First-principles data

Within LAK on r2SCAN geometries, a Zn atom (bonded to 4 O; 2.35 Å from the defect) at an O vacancy (charge +2; the missing O was bonded to 1 Ga and 2 Zn; nearest metals Zn at 2.0 Å, Ga at 2.1 Å, Zn at 2.3 Å, In at 3.5 Å and Ga at 3.6 Å) in amorphous In-Ga-Zn oxide (In:Ga:Zn = 4:2:3) (remark: such values missed their lab check; a learned potential made the glass) is found to have a quadrupole coupling C_Q of ⁶⁷Zn of 40.7 MHz. Within r2SCAN with semicore states, a Zn atom (bonded to 4 O at 1.88 to 1.97 Å) in amorphous In-Ga-Zn oxide (In:Ga:Zn = 2:1:2) (defect-free, quenched sample 2) (remark: such values missed their lab check; a learned potential made the glass) is found to have a quadrupole coupling C_Q of ⁶⁷Zn of -16.2 MHz. A Zn atom (bonded to 4 O; 3.82 Å from the defect) at an O vacancy holding one H (charge +1; as H on metal; the missing O was bonded to 2 Ga and 1 Zn; nearest metals Ga at 1.8 Å, Zn at 1.9 Å, Zn at 2.5 Å, Ga at 3.2 Å and Zn at 3.6 Å) in a-GaZnO (Ga:Zn = 1:2) was studied in LAK on r2SCAN geometries (remark: such values missed their lab check; a learned potential made the glass; includes a lasting rearrangement of the glass), where its quadrupole coupling C_Q of ⁶⁷Zn equals -12.2 MHz. Within LAK on r2SCAN geometries, a Zn atom (bonded to 4 O; 3.99 Å from the defect) at an O vacancy holding one H (charge +1; as H on metal; the missing O was bonded to 3 In and 1 Zn; nearest metals In at 2.0 Å, In at 2.4 Å, In at 2.5 Å, Zn at 2.9 Å and In at 3.4 Å) in amorphous InGaZnO_x (In/Ga/Zn molar ratio 5/1/3) (remark: such values missed their lab check; a learned potential made the glass; the structure isn't a minimum in HSE06; the sign means little, as η is near 1) is found to have a quadrupole coupling C_Q of ⁶⁷Zn of 21.6 MHz. A Zn atom (bonded to 4 O at 1.93 to 1.99 Å) in amorphous InGaZnO<sub>4</sub> with a low mass density of 4.75 g cm⁻³ (defect-free quenched configuration #4) was studied in LAK on r2SCAN geometries (remark: such values missed their lab check; a learned potential made the glass), where its quadrupole coupling C_Q of ⁶⁷Zn equals -12.6 MHz. A Zn atom (bonded to 5 O; to 4 O without the defect; 2.15 Å from the defect) at an O vacancy (charge +2; the missing O was bonded to 2 In and 2 Zn; nearest metals Zn at 2.1 Å, In at 2.4 Å, In at 2.5 Å, Zn at 2.5 Å and In at 3.2 Å) in amorphous InGaZnO_x (In/Ga/Zn molar ratio 3/1/2) was studied in HSE06 on r2SCAN geometries (remark: such values missed their lab check; a learned potential made the glass), where its quadrupole coupling C_Q of ⁶⁷Zn equals 13.8 MHz. Within LAK on r2SCAN geometries, a Zn atom (bonded to 4 O; 2.70 Å from the defect) at interstitial H (charge -1; as H on metal; nearest metals Zn at 1.7 Å, In at 1.8 Å, Zn at 2.7 Å, Zn at 2.8 Å and Zn at 2.8 Å) in amorphous In-Zn oxide (In:Zn = 1:1) (remark: such values missed their lab check; a learned potential made the glass; usually not the lowest form at this charge) is found to have a quadrupole coupling C_Q of ⁶⁷Zn of 24.3 MHz. Within r2SCAN, a Zn atom (neighbours O at 1.92, 1.96 and 1.98 Å; H at 1.76 Å; nearest metal Ga at 2.96 Å; 1.76 Å from the defect) at interstitial H (charge -1; as H on metal; nearest metals Zn at 1.8 Å, In at 1.8 Å, Ga at 2.6 Å, Zn at 2.9 Å and Zn at 3.0 Å) in amorphous InGaZnO_x (In/Ga/Zn molar ratio 1/3/2) (remark: such values missed their lab check; a learned potential made the glass; usually not the lowest form at this charge) is found to have a quadrupole coupling C_Q of ⁶⁷Zn of 29.2 MHz and a field-gradient asymmetry η of 0.58. A Zn atom (with a share of the trapped electrons; neighbours O at 1.95, 1.98 and 2.08 Å; nearest metal Ga at 2.40 Å; 4.55 Å from the defect) at interstitial H (charge -1; as a hydroxyl; nearest metals Zn at 2.2 Å, Ga at 2.3 Å, Zn at 2.5 Å, Zn at 2.6 Å and Zn at 2.7 Å) in a-GaZnO (Ga:Zn = 1:5) was studied in r2SCAN (remark: such values missed their lab check; a learned potential made the glass; metals trap two of the electrons, and in HSE06 such forms are almost never as stable as charge +1; includes a lasting rearrangement of the glass; the sign means little, as η is near 1), where its quadrupole coupling C_Q of ⁶⁷Zn equals 17.9 MHz and its field-gradient asymmetry η equals 0.91. Within HSE06 on r2SCAN geometries, a Zn atom (bonded to 4 O; 2.43 Å from the defect) at interstitial H (charge -1; as a hydroxyl; nearest metals Zn at 2.2 Å, Zn at 2.4 Å, Zn at 2.4 Å, In at 2.6 Å and Zn at 2.7 Å) in a-InZnO (In:Zn = 1:3) (remark: such values missed their lab check; a learned potential made the glass; it may ionize in a larger cell; metals trap two of the electrons, and in HSE06 such forms are almost never as stable as charge +1; includes a lasting rearrangement of the glass; the sign means little, as η is near 1) is found to have a quadrupole coupling C_Q of ⁶⁷Zn of -16.9 MHz. Within LAK on r2SCAN geometries, a Zn atom (neighbours O at 2.01, 2.08 and 2.11 Å; H at 1.70 Å; nearest metal Ga at 2.97 Å; 1.7 Å from the defect) at interstitial H (charge -1; as H on metal; nearest metals Zn at 1.7 Å, Zn at 1.7 Å, Zn at 2.9 Å, Ga at 3.0 Å and Zn at 3.3 Å) in amorphous InGaZnO_x (In/Ga/Zn molar ratio 1/3/6) (remark: such values missed their lab check; a learned potential made the glass; usually not the lowest form at this charge; includes a lasting rearrangement of the glass) is found to have a quadrupole coupling C_Q of ⁶⁷Zn of -12.4 MHz and a field-gradient asymmetry η of 0.56. A Zn atom (bonded to 4 O at 1.94 to 2.05 Å) in amorphous InGaZnO_x (In/Ga/Zn molar ratio 1/1/2) (defect-free quenched configuration #4) was studied in r2SCAN with semicore states (remark: such values missed their lab check; a learned potential made the glass), where its quadrupole coupling C_Q of ⁶⁷Zn equals 19.1 MHz. Within r2SCAN with semicore states, a Zn atom (bonded to 4 O at 1.95 to 2.05 Å) in a-InZnO (In:Zn = 1:2) (defect-free quenched configuration #1) (remark: such values missed their lab check; a learned potential made the glass) is found to have a quadrupole coupling C_Q of ⁶⁷Zn of 19.4 MHz. Within HSE06 on r2SCAN geometries, a Zn atom (bonded to 4 O at 1.88 to 2.05 Å) in amorphous InGaZnO_x (In/Ga/Zn molar ratio 5/1/6) (defect-free quenched configuration #1) (remark: such values missed their lab check; a learned potential made the glass; the sign means little, as η is near 1) is found to have a quadrupole coupling C_Q of ⁶⁷Zn of -23.3 MHz. Within HSE06 on r2SCAN geometries, a Zn atom (bonded to 4 O; to 5 O without the defect; 2.57 Å from the defect) at an O vacancy (charge 0; the missing O was bonded to 1 In, 2 Ga and 1 Zn; nearest metals Ga at 1.6 Å, In at 1.7 Å, Ga at 2.5 Å, Zn at 2.6 Å and In at 3.8 Å) in amorphous In-Ga-Zn oxide (In:Ga:Zn = 1:2:1) (remark: such values missed their lab check; a learned potential made the glass; the sign means little, as η is near 1) is found to have a quadrupole coupling C_Q of ⁶⁷Zn of -13.6 MHz. Within HSE06 on r2SCAN geometries, a Zn atom (bonded to 4 O; 3.75 Å from the defect) at interstitial H (charge -1; as H on metal; nearest metals Zn at 1.6 Å, In at 2.1 Å, Zn at 2.6 Å, Zn at 3.2 Å and Zn at 3.2 Å) in a-InZnO (In:Zn = 1:5) (remark: such values missed their lab check; a learned potential made the glass; usually not the lowest form at this charge) is found to have a quadrupole coupling C_Q of ⁶⁷Zn of 25.8 MHz.